Calculated properties

## monoclinic SnPt2Y (space group P2_1/m)
DFT-r2SCAN results
electron occupation of the 4d subshell per yttrium atom: 2.0
normalized first moment of the occupied Y 4d projected density of states about E_F: -2.76 eV
electron occupation of the 5d subshell per platinum atom: 9.0
normalized first moment of the occupied Pt 5d projected density of states about E_F: -3.36 eV
electron occupation of the 5s subshell per tin atom: 1.4
normalized first moment of the occupied Sn 5s projected density of states about E_F: -7.73 eV

## monoclinic CoKC4O4 (space group C2/c)
DFT-r2SCAN results
electron occupation of the 3p subshell per potassium atom: 6.0
occupied K 3p band center relative to the valence band maximum: -13.07 eV
electron occupation of the 3d subshell per cobalt atom: 7.8
occupied Co 3d band center relative to the valence band maximum: -1.70 eV
electron occupation of the 2p subshell per carbon atom: 2.3
occupied C 2p band center relative to the valence band maximum: -5.34 eV

## cubic In2Ni21P6 (space group Fm-3m)
DFT-r2SCAN results
electron occupation of the 3p subshell per phosphorus atom: 3.8
normalized first moment of the occupied P 3p projected density of states about E_F: -6.13 eV

## orthorhombic LaAsS (space group Pnma)
DFT-r2SCAN results
electron occupation of the 3p subshell per sulfur atom: 4.7
occupied S 3p band center relative to the valence band maximum: -2.61 eV

## tetragonal Ga5CrLa (space group P4/mmm)
DFT-r2SCAN results
electron occupation of the 4s subshell per gallium atom: 1.2
normalized first moment of the occupied Ga 4s projected density of states about E_F: -5.97 eV
electron occupation of the 4p subshell per gallium atom: 1.9
normalized first moment of the occupied Ga 4p projected density of states about E_F: -2.95 eV

## rhombohedral ZnPt6Y2B (space group R-3m)
DFT-r2SCAN results
electron occupation of the 2p subshell per boron atom: 2.7
normalized first moment of the occupied B 2p projected density of states about E_F: -5.29 eV

## full-Heusler GaNbNi2
DFT-r2SCAN results
electron occupation of the 3d subshell per nickel atom: 8.8
normalized first moment of the occupied Ni 3d projected density of states about E_F: -2.25 eV
electron occupation of the 4d subshell per niobium atom: 4.4
normalized first moment of the occupied Nb 4d projected density of states about E_F: -3.18 eV
electron occupation of the 4s subshell per gallium atom: 1.1
normalized first moment of the occupied Ga 4s projected density of states about E_F: -7.91 eV

## monoclinic Cd3AgPS6 (space group Cc)
DFT-r2SCAN results
electron occupation of the 4d subshell per silver atom: 9.9
occupied Ag 4d band center relative to the valence band maximum: -2.43 eV
electron occupation of the 4d subshell per cadmium atom: 10
occupied Cd 4d band center relative to the valence band maximum: -7.88 eV
electron occupation of the 3p subshell per phosphorus atom: 2.8
electron occupation of the 3p subshell per sulfur atom: 4.9

## C4H18B2P2 (space group P21/c)
r2SCAN+rVV10 results
electron occupation of the 2p subshell per carbon atom: 3.6
occupied C 2p band center relative to the valence band maximum: -3.87 eV
electron occupation of the 1s subshell per hydrogen atom: 0.8
occupied H 1s band center relative to the valence band maximum: -3.70 eV
electron occupation of the 2p subshell per boron atom: 2.8
occupied B 2p band center relative to the valence band maximum: -1.00 eV

## ZrP2S6 (space group P42/m)
DFT-r2SCAN results
electron occupation of the 4d subshell per zirconium atom: 2.6
electron occupation of the 3p subshell per phosphorus atom: 2.9
electron occupation of the 3p subshell per sulfur atom: 4.5
occupied S 3p band center relative to the valence band maximum: -2.50 eV

## ZrAu6In (space group Pmm2)
DFT-r2SCAN results
electron occupation of the 5p subshell per indium atom: 2.5
normalized first moment of the occupied In 5p projected density of states about E_F: -4.34 eV

## orthorhombic In5Pd6Y (space group Cmmm)
DFT-r2SCAN results
electron occupation of the 5p subshell per indium atom: 2.1
normalized first moment of the occupied In 5p projected density of states about E_F: -3.56 eV

## tetragonal AgIrMg2 (space group P4/mmm)
DFT-r2SCAN results
electron occupation of the 5d subshell per iridium atom: 8.7
normalized first moment of the occupied Ir 5d projected density of states about E_F: -2.13 eV
electron occupation of the 4d subshell per silver atom: 9.9
normalized first moment of the occupied Ag 4d projected density of states about E_F: -5.28 eV

## orthorhombic AlAuSc (space group Pnma)
DFT-r2SCAN results
electron occupation of the 3d subshell per scandium atom: 1.8
normalized first moment of the occupied Sc 3d projected density of states about E_F: -2.02 eV
electron occupation of the 5d subshell per gold atom: 9.5
normalized first moment of the occupied Au 5d projected density of states about E_F: -5.68 eV
electron occupation of the 3p subshell per aluminum atom: 2.7
normalized first moment of the occupied Al 3p projected density of states about E_F: -3.03 eV

## monoclinic OsRb2Cs3O6 (space group C2/m)
DFT-r2SCAN results
electron occupation of the 2p subshell per oxygen atom: 5.0
occupied O 2p band center relative to the valence band maximum: -3.29 eV

## tetragonal ordered Mg0.5Zn0.5Hf2 (space group P4/mmm)
DFT-r2SCAN results
electron occupation of the 5d subshell per hafnium atom: 3.2
normalized first moment of the occupied Hf 5d projected density of states about E_F: -1.79 eV
electron occupation of the 3d subshell per zinc atom: 9.9
normalized first moment of the occupied Zn 3d projected density of states about E_F: -7.45 eV

## C8H15ClN4O3 (space group P-1)
r2SCAN+rVV10 results
electron occupation of the 2p subshell per nitrogen atom: 3.5
occupied N 2p band center relative to the valence band maximum: -5.59 eV
electron occupation of the 3p subshell per chlorine atom: 5.7
occupied Cl 3p band center relative to the valence band maximum: -1.41 eV

## hexagonal Zn2Zr (space group P6/mmm)
DFT-r2SCAN results
electron occupation of the 4d subshell per zirconium atom: 3.6
normalized first moment of the occupied Zr 4d projected density of states about E_F: -1.65 eV
electron occupation of the 3d subshell per zinc atom: 9.9
normalized first moment of the occupied Zn 3d projected density of states about E_F: -7.17 eV

## orthorhombic Ga9Pd2Yb3 (space group Immm)
DFT-r2SCAN results
electron occupation of the 5d subshell per ytterbium atom: 1.9
normalized first moment of the occupied Yb 5d projected density of states about E_F: -3.77 eV
electron occupation of the 4f subshell per ytterbium atom: 13.7
normalized first moment of the occupied Yb 4f projected density of states about E_F: -0.28 eV
electron occupation of the 4d subshell per palladium atom: 9.2
normalized first moment of the occupied Pd 4d projected density of states about E_F: -3.51 eV

## AcMo(PO4)2 (space group P-3)
r2SCAN+U results
electron occupation of the 6d subshell per actinium atom: 1.0
occupied Ac 6d band center relative to the valence band maximum: -4.22 eV
electron occupation of the 5f subshell per actinium atom: 0.4
occupied Ac 5f band center relative to the valence band maximum: -3.78 eV
electron occupation of the 4d subshell per molybdenum atom: 4.0
occupied Mo 4d band center relative to the valence band maximum: -2.56 eV

## C20H10Br2O5 (space group Cc)
r2SCAN+rVV10 results
electron occupation of the 4p subshell per bromine atom: 5.0
occupied Br 4p band center relative to the valence band maximum: -3.02 eV

## orthorhombic ordered In0.5Al0.5N (space group Pmc2_1)
DFT-r2SCAN results
electron occupation of the 2p subshell per nitrogen atom: 4.4
occupied N 2p band center relative to the valence band maximum: -2.36 eV

## Hf5O2N5 (space group Cm)
DFT-r2SCAN results
electron occupation of the 5d subshell per hafnium atom: 2.0
normalized first moment of the occupied Hf 5d projected density of states about E_F: -5.29 eV
electron occupation of the 2p subshell per oxygen atom: 4.9
normalized first moment of the occupied O 2p projected density of states about E_F: -6.28 eV
electron occupation of the 2p subshell per nitrogen atom: 4.2
normalized first moment of the occupied N 2p projected density of states about E_F: -4.62 eV

## NaBa4Bi3O12 (space group Im-3m)
DFT-r2SCAN results
electron occupation of the 5p subshell per barium atom: 5.9
occupied Ba 5p band center relative to the valence band maximum: -10.63 eV
electron occupation of the 6s subshell per bismuth atom: 0.9
occupied Bi 6s band center relative to the valence band maximum: -8.39 eV
electron occupation of the 6p subshell per bismuth atom: 1.1
occupied Bi 6p band center relative to the valence band maximum: -3.69 eV

## Th6Mn23-type Fe23Y6
DFT-r2SCAN results
electron occupation of the 4d subshell per yttrium atom: 2.3
normalized first moment of the occupied Y 4d projected density of states about E_F: -1.84 eV
electron occupation of the 3d subshell per iron atom: 6.7
normalized first moment of the occupied Fe 3d projected density of states about E_F: -2.36 eV

## tetragonal InZn3Ba4 (space group I4/mmm)
DFT-r2SCAN results
electron occupation of the 5p subshell per barium atom: 6.0
normalized first moment of the occupied Ba 5p projected density of states about E_F: -14.09 eV
electron occupation of the 3d subshell per zinc atom: 10
normalized first moment of the occupied Zn 3d projected density of states about E_F: -7.24 eV
electron occupation of the 5s subshell per indium atom: 1.7
normalized first moment of the occupied In 5s projected density of states about E_F: -4.98 eV

## rhombohedral PaHTe2 (space group R3m)
r2SCAN+rVV10 results
electron occupation of the 6d subshell per protactinium atom: 3.1
electron occupation of the 5f subshell per protactinium atom: 1.6
occupied Pa 5f band center relative to the valence band maximum: -0.98 eV
electron occupation of the 1s subshell per hydrogen atom: 1.0
occupied H 1s band center relative to the valence band maximum: -3.85 eV
electron occupation of the 5s subshell per tellurium atom: 1.7

## orthorhombic Ag3Pd2Ba3 (space group Cmcm)
DFT-r2SCAN results
electron occupation of the 5p subshell per barium atom: 6.0
normalized first moment of the occupied Ba 5p projected density of states about E_F: -13.97 eV
electron occupation of the 4d subshell per palladium atom: 9.7
normalized first moment of the occupied Pd 4d projected density of states about E_F: -2.29 eV
electron occupation of the 4d subshell per silver atom: 9.9
normalized first moment of the occupied Ag 4d projected density of states about E_F: -4.81 eV

## monoclinic Pd4TiZrHfAs4 (space group Pm)
DFT-r2SCAN results
electron occupation of the 4d subshell per palladium atom: 9.2
normalized first moment of the occupied Pd 4d projected density of states about E_F: -3.75 eV
electron occupation of the 4s subshell per arsenic atom: 1.6
normalized first moment of the occupied As 4s projected density of states about E_F: -12.05 eV
electron occupation of the 4p subshell per arsenic atom: 3.7
normalized first moment of the occupied As 4p projected density of states about E_F: -4.14 eV

## tetragonal Sn4GaPt3Sr2 (space group P-4m2)
DFT-r2SCAN results
electron occupation of the 5s subshell per tin atom: 1.4
normalized first moment of the occupied Sn 5s projected density of states about E_F: -7.76 eV
electron occupation of the 5p subshell per tin atom: 2.9
normalized first moment of the occupied Sn 5p projected density of states about E_F: -3.26 eV

## rhombohedral HgSbAs (space group R3m)
r2SCAN+rVV10 results
electron occupation of the 5d subshell per mercury atom: 10
normalized first moment of the occupied Hg 5d projected density of states about E_F: -6.83 eV
electron occupation of the 5s subshell per antimony atom: 1.8
normalized first moment of the occupied Sb 5s projected density of states about E_F: -9.54 eV
electron occupation of the 5p subshell per antimony atom: 3.1
normalized first moment of the occupied Sb 5p projected density of states about E_F: -3.94 eV

## orthorhombic InBiSr2S5 (space group Cmc2_1)
r2SCAN+rVV10 results
electron occupation of the 6s subshell per bismuth atom: 2.0
occupied Bi 6s band center relative to the valence band maximum: -9.75 eV
electron occupation of the 6p subshell per bismuth atom: 2.2
electron occupation of the 5s subshell per indium atom: 1.0
occupied In 5s band center relative to the valence band maximum: -6.54 eV
electron occupation of the 5p subshell per indium atom: 1.6